Computed values

Crystal  Symmetry  Case  Method  Remark  Result
copper gallium phosphide CuGaP  Pmm2  -  r2SCAN+rVV10  -  energy of formation -0.32 eV/atom
TaNb3V2Se16S2  Pm  -  r2SCAN+rVV10  -  density 6.21 g/cm³; cohesive energy 4.41 eV/atom; states at Fermi level 0.145 per eV per atom
barium indium oxide Ba8In6O17  C2/m  -  GW (G₀W₀@r2SCAN)  -  calculated band gap 2.06 eV
Mg3N2Se2V  P2_1/c  -  r2SCAN+rVV10  -  density 4.02 g/cm³; energy above competing phases 127 meV/atom; cohesive energy 4.41 eV/atom
Rb2GeF6  P42/mnm  -  DD-RSH-CAM with spin-orbit coupling  -  calculated band gap 13.54 eV
magnesium manganese telluride MgMn3Te4  P4/nmm  -  r2SCAN+rVV10  -  volume 28.0 Å³/atom
MgB2O4  C2/c  -  r2SCAN, harmonic  -  lowest optical phonon at Γ (negative if imaginary) by r2SCAN 231 cm⁻¹; highest phonon at Γ without the LO shift by r2SCAN 1144 cm⁻¹; lowest phonon among the waves that double the cell (negative if imaginary) by r2SCAN 95 cm⁻¹; most imaginary phonon (negative, or 0 if there is none) by r2SCAN 0 cm⁻¹; top of the phonon spectrum by r2SCAN 1284 cm⁻¹; mean phonon frequency by r2SCAN 625 cm⁻¹
AgBSe2  I-42d  -  AFQMC on cohesion (with the RPA's size correction)  -  cohesive energy by AFQMC 3.69 eV per atom; share of the cohesive energy that comes from correlation 46 %
tin tungsten selenide SnWSe5  Pca2_1  -  r2SCAN+rVV10  -  energy of formation -0.39 eV/atom
HfWRu intermetallic  I4mm  -  r²SCAN  -  density 15.40 g/cm³; cohesive energy 7.01 eV/atom; states at Fermi level 0.816 per eV per atom
AlBO5Si  Pca2_1  -  r2SCAN+rVV10  -  density 2.91 g/cm³; cohesive energy 6.61 eV/atom
K4TlAgS4  I222  (100) surface  r²SCAN  -  surface energy 0.31 J/m2
W2CuSn intermetallic  P4/nmm  -  r²SCAN  -  energy of formation 0.18 eV/atom
cobalt nickel hydride Co6Ni6H5  P-3m1  -  r²SCAN  the magnetic order is undecided  largest atomic moment 1.97 μB; magnetisation 1.01 T; size of the spin polarisation at Fermi level 36 %; lead of parallel spins over the best other order 0.0 meV per magnetic atom
barium chromium hafnium oxide BaCrHfO6  P-1  -  r²SCAN  -  energy of formation -2.93 eV/atom
AlS3SeV  P3m1  -  r2SCAN+rVV10  -  energy of formation -0.87 eV/atom
Bi2PoTe2  C2/m  -  G₀W₀@HSE06 with spin-orbit coupling  -  inversion energy by G0W0 (negative if inverted) -0.44 eV; margin of the class by G0W0 0.44 eV; lasting inversion energy by G0W0 -0.44 eV
zirconium vanadium oxide ZrVO3  R-3  -  r2SCAN+U  -  energy of formation -3.09 eV/atom
MnFe5Pt2 intermetallic  P-4m2  -  r²SCAN  -  calculated band gap 0.00 eV
AuSbTe3  P-3m1  -  r2SCAN+rVV10  -  net moment 0.00 μB/atom
hafnium vanadium germanide Hf6V2Ge  P-6m2  -  r²SCAN  -  energy of formation -0.17 eV/atom
ScCr2As2  Pnma  -  r2SCAN+rVV10  -  volume 17.5 Å³/atom
InTa2N2  P-3m1  -  r²SCAN  the magnetic order is undecided  net moment 0.06 μB/atom
ordered Sc0.6In0.4N  P4/nmm  -  r²SCAN  -  volume 11.9 Å³/atom